Calculated properties

r2SCAN+rVV10 run on La4AuBr5 (C2/m, no. 12) finished: elastic shear modulus = 12 GPa, Young's modulus of elasticity = 30 GPa
DFT-r2SCAN run on Zr6PtGa (Pm-3), (111) surface (remark: on (111), S nearest to Zr, H to Ga) finished: r2SCAN activation energy for dissociation of adsorbed H2S = 0.18 eV
DFT-r2SCAN run on Zr3As (P42/n, no. 86), (101)-oriented surface finished: surface energy γ = 1.77 J m⁻²
DFT-r2SCAN run on Cu3Al2 (R-3m, no. 166) finished: density ρ = 6.45 g/cm^3, decomposition energy (negative if stable) = 39 meV per atom, E_coh per atom = 3.97 eV atom⁻¹, electronic DOS g(EF) = 0.16 per eV per atom [lab value: Cu3Al2 (δ): density = 6.25 g/cm³]
DFT-r2SCAN run on HfSbTe (Immm) finished: enthalpy of formation = -0.74 eV atom⁻¹
r2SCAN+rVV10 run on Ti2Rh5Sn (Pbam, no. 55) finished: enthalpy of formation = -0.80 eV atom⁻¹
the study of doping limits (r2SCAN+rVV10, against HSE06's band edges) run on Rb2HgSnTe4 (I-42m, no. 121) finished: depth of the n-type pinning level below the bottom of the conduction band = -0.44 eV
r2SCAN+rVV10 run on Rb3OCl (Pnma, no. 62) finished: enthalpy of formation = -1.60 eV atom⁻¹
DFT-r2SCAN run on CuSi2P3 (Cc, no. 9), neutral Cu monovacancy (V_{Cu}), Cu-rich finished: E_form = 1.42 eV
DFT-r2SCAN run on RbLaFe4As4 (P4/mmm, no. 123) finished: mean atomic volume = 20.9 Å³ per atom
the study of doping limits (r2SCAN, against HSE06's band edges) run on Mg2ZnS3 (Cmc21, no. 36) finished: depth of the n-type pinning level below the bottom of the conduction band = 0.28 eV, p-type Fermi-level pinning energy above the valence-band maximum = 0.21 eV
DFT-HSE06 run on Bi4B6O15 (C2/c, no. 15) finished: calculated direct gap Eg^dir = 4.68 eV, calculated band gap including spin-orbit coupling = 4.03 eV
DFT-HSE06 run on ordered Ba0.2Sr0.8O (R-3m, no. 166) finished: calculated band gap = 4.24 eV
DFT-PBEsol run on Ta3Rh (Pm-3n, no. 223) finished: mean atomic volume = 16.7 Å³ per atom
DFT-r2SCAN run on Ag2BeSnTe4 (I-4, no. 82), (112)-oriented surface (remark: may be polar) finished: surface energy γ = 0.38 J m⁻²
r2SCAN+rVV10 run on Sc15In16ZrS48 (P1) finished: mean atomic volume = 23.3 Å³ per atom
DFT-r2SCAN run on AlV3O9 (C2/c, no. 15) finished: density ρ = 2.85 g/cm^3, decomposition energy (negative if stable) = 0 meV per atom, E_coh per atom = 5.95 eV atom⁻¹
the study of adsorption in BEEF-vdW (on RPBE's structures) run on AlB2 (P6/mmm), (0001) surface finished: BEEF-vdW ensemble uncertainty in the H adsorption energy = 0.09 eV
DFT-r2SCAN run on ordered GeTe0.5Se0.5 (Pm, no. 6) finished: density ρ = 5.56 g/cm^3, decomposition energy (negative if stable) = 69 meV per atom, E_coh per atom = 3.22 eV atom⁻¹
r2SCAN+rVV10 run on Rb2MoF8 (Pnma, no. 62) finished: mean atomic volume = 15.0 Å³ per atom
r2SCAN+rVV10 run on BiSb3Te6 (R-3m, no. 166) finished: area-normalized exfoliation energy = 20.0 meV/Å², exfoliation energy without dispersion correction = 5.33 meV/Å²
DFT-r2SCAN run on Ti3SnO8 (P2, no. 3), Ag interstitial (Ag_{i}) finished: M_tot(host cell + one Ag atom) − M_tot(host cell) = 1 μ_B
DFT-r2SCAN run on ordered BeTe0.6Se0.4 (C2, no. 5) finished: bulk modulus K = 66 GPa
DFT-r2SCAN run on Hf8Zr7TcO32 (P1, no. 1) finished: bulk modulus K = 185 GPa